Computed values

Ga5P2As2Sb (space group R3m) / PET-OMat-S+D3(BJ) (machine-learned potential) / mean atomic volume: 23 Å³ per atom
VRb2F4 (space group I4/mmm), biaxial ε_∥ = -0.5%, (001) plane / MACE-MPA-0+D3(BJ) (machine-learned potential) / mean atomic volume: 18 Å³ per atom